Calculated properties

We ran MACE-MPA-0 (machine-learned potential) on Cs3AgAuCl2Br3 (I4mm, no. 107) (remark: doubtful: the cell and its end members may not have kept one structure) and found that its energy of mixing ΔE_mix (reference states: Cs3Ag2Cl2Br3 and Cs3Au2Cl2Br3, both in space group I4/mmm) is -2.096 meV per atom.